Computed values

## tetragonal Sn2Co4VTi in P4/mmm
MACE-MPA-0 (machine-learned potential) results
mixing energy relative to VCo2Sn and TiCo2Sn in the Fm-3m structure: 0.701 meV atom⁻¹

## cubic Sn4Co8VTi3 in Pm-3m
WC results
remark: doubtful: it includes the strain energy of another functional's geometry
mixing energy relative to VCo2Sn and TiCo2Sn in the Fm-3m structure: -1.438 meV atom⁻¹